Computed values

O vacancy with added 2 F near the interface of HfO2/SiO2 on Si0.75Ge0.25(001) strained to Si, interface 1: top Si0.75Ge0.25(001) face/a-SiO2, site 0.1 Å into the SiO2
functional: HSE
remark: one site in one model; not checked against measurements
binding energy (positive if bound) relative to 2 separate atoms of interstitial F 6.5 Å into the Si0.75Ge0.25 (Fermi level at the VBM of Si0.75Ge0.25): 3.21 eV
binding energy (positive if bound) relative to 2 separate atoms of interstitial F 6.5 Å into the Si0.75Ge0.25 (Fermi level at mid-gap of Si0.75Ge0.25): 4.12 eV
binding energy (positive if bound) relative to 2 separate atoms of interstitial F 6.5 Å into the Si0.75Ge0.25 (Fermi level at the CBM of Si0.75Ge0.25): 3.91 eV